| Formula | Case | Theory | Remark | E_TS(covered) − E_TS(clean), both relative to the gas phase [eV] |
|---|---|---|---|---|
| *SiCl → *Cl + *Si on Rh(211), Si precoverage 23.4 atoms/nm² | periodic surface cell of 1.07 square nanometres | rev-vdW-DF2 | this method missed its lab check on clean surfaces' barriers; the layer has a lower arrangement that the search missed; the barrier may be far too high, as the path may not begin at the reactant's lowest pose; the surface itself rearranges; counts from the reactant's rearranged layer; the top may be too high, as its layer is in a higher form than the reactant's; only an estimate, as no saddle converged | 5.65 |
| dissociation of adsorbed HCOOH into adsorbed CHOH and O on F-precovered Mo(110) (7.1 F atoms per nm²) | periodic surface cell of 1.12 square nanometres | RPBE//rev-vdW-DF2 | the barrier may be too high, as the path starts above the reactants' lowest state; the layer rearranges into a higher form than its reference, and a lower one may exist | 0.50 |
| reaction Ir(EtCp)(cod)* → Ir(cyclo[C(CHCH3)CHCHCHCH])(cod)* + H* on Ir(111) precovered with 7.4 O per nm² | 1.61 nm² cell, cod: 1,5-cyclooctadiene | optB88-vdW//rev-vdW-DF2 | the same calculation in rev-vdW-DF2 missed its lab check on clean surfaces' barriers; it binds differently on the clean surface | 0.48 |
| reaction SiCl* + H* → HCl* + Si* on Si-terminated tetragonal MoSi2(112) precovered with 7.3 Si per nm² | periodic surface cell of 1.24 square nanometres | optB88-vdW//rev-vdW-DF2 | the same calculation in rev-vdW-DF2 missed its lab check on clean surfaces' barriers; the barrier may be too high, as the path starts above the reactants' lowest state; the surface itself rearranges; the layer rearranges into a lower form than its reference; the search may have missed a lower arrangement of the layer | 0.55 |
| reaction RuCp2* → Ru(Cp)* + (Cp)* on Ru(0001) precovered with 1.3 (Cp) per nm² | periodic surface cell of 1.59 square nanometres | r2SCAN+rVV10//rev-vdW-DF2 | the same calculation in rev-vdW-DF2 missed its lab check on clean surfaces' barriers; DFT didn't follow the whole path; it binds differently on the clean surface; the clean surface's value is doubtful | 0.60 |
| reaction SiH2I2* → SiHI2* + H* on Si-terminated CoSi2(111) precovered with 4.0 (Cp) per nm² | periodic surface cell of 1.49 square nanometres | rev-vdW-DF2 | this method missed its lab check on clean surfaces' barriers; the clean surface's cell may differ in width; the clean surface's value is doubtful | 0.57 |
| Al(C2H5)3* dissociation to Al(C2H5)2* + C2H5* on the Al termination of θ-CuAl2(001) at a precoverage of 8.2 Cl atoms nm⁻² | periodic surface cell of 1.46 square nanometres | r2SCAN+rVV10//rev-vdW-DF2 | the same calculation in rev-vdW-DF2 missed its lab check on clean surfaces' barriers; the surface itself rearranges; it binds differently on the clean surface | 1.32 |
| SiH3I* dissociation into SiH3* and I* on Si-terminated C54 TiSi2(111) with 15.4 Si adatoms per nm² | periodic surface cell of 1.36 square nanometres | RPBE//rev-vdW-DF2 | the surface itself rearranges; the layer is metastable; the clean surface's value is doubtful | 0.05 |
| reaction Ni(EtCp)2* → Ni(cyclo[C(CHCH3)CHCHCHCH])(EtCp)* + H* on Al/Ni-terminated NiAl(110) precovered with 12.2 Al per nm² | periodic surface cell of 1.64 square nanometres | r2SCAN+rVV10//rev-vdW-DF2 | the same calculation in rev-vdW-DF2 missed its lab check on clean surfaces' barriers; it binds differently on the clean surface | -0.42 |
| the reaction Ni(dmap)2* → Ni(CH3N(CH3)CHCH(CH3)O)(dmap)* + H* on Ni/Si-terminated NiSi(111) precovered with 2.6 Si per nm² | 1.54 nm² cell, dmap: 1-dimethylamino-2-propoxide | r2SCAN+rVV10//rev-vdW-DF2 | the same calculation in rev-vdW-DF2 missed its lab check on clean surfaces' barriers; it binds differently on the clean surface | 0.92 |